Simulation summary

We ran r²SCANh on BaSrCd4P4 (C2/m) (remark: doubtful: it includes the strain energy of another functional's geometry) and found that its ΔE_mix vs. P-3m1 BaCd2P2 and P-3m1 SrCd2P2 is 5.542 meV/atom.